Calculations on near-interface oxygen vacancy in a-HfO₂/a-InGa₃Zn₂O₈ (z = 2.5 Å into a-InGa₃Zn₂O₈ (z = 0 at interface 1), bonding neighbors: 2 Ga, 1 In) with TASK (remark: one site in one model; shallow levels aren't counted; includes a wider rearrangement of the stack; a lower structure may be missing) yield an energetically favored charge state with the Fermi level at the top of the valence band of amorphous InGa₃Zn₂O₈ of 2 e and a stable defect charge for the Fermi level at the bottom of the conduction band of amorphous InGa₃Zn₂O₈ of 0.00 e.